Computed values

Task: estimate the DFT (r2SCAN) result for orthorhombic calcium magnesium silicide (CaMgSi) in Pnma.
Answer: one-dimensional rms displacement of Ca atoms at 0 K 0.053 Å, one-dimensional rms displacement of Mg atoms at 0 K 0.059 Å and one-dimensional rms displacement of Si atoms at 0 K 0.054 Å

Q: What does DFT (r2SCAN) give for orthorhombic Li2(OH)I in Pnma?
A: The one-dimensional rms displacement of Li atoms at 0 K is 0.095 Å, the one-dimensional rms displacement of O atoms at 0 K is 0.072 Å, the one-dimensional rms displacement of H atoms at 0 K is 0.151 Å and the one-dimensional rms displacement of I atoms at 0 K is 0.054 Å.